Simulation summary

Compound & Space group & System & Functional & Result \\
\hline
RbNbCl6 & R-3m & Cs-for-Rb substitution (Cs_Rb), 12.5% Cs substitution & HSE06 & unit-cell edge length a 10.00 Å; c 8.796 Å; ⟨d_NN⟩ (dopant site, 12-fold coordination) 3.772 Å; lattice volume change on a per-atom basis 0.357 % \\
KAgC2 & P4_2/mmc & - & HSE06 & unit-cell edge length a 5.253 Å; c 7.611 Å; D_calc 2.704 g/cm^3; nearest-neighbor distance averaged over all atoms 1.946 Å; average distance d_avg from Ag to the 2 nearest atoms 2.008 Å \\
Co2AlSi2 & P-3m1 & - & r2SCAN & unit-cell edge length a 3.894 Å; c 4.583 Å \\
CoNi4Al5 & C2/m & - & r2SCAN & unit-cell edge length a 12.17 Å; unit-cell parameter b 4.030 Å; c 4.945 Å; D_calc 6.107 g/cm^3; nearest-neighbor distance averaged over all atoms 2.447 Å; angle β between the conventional lattice vectors a and c 106.0 ° \\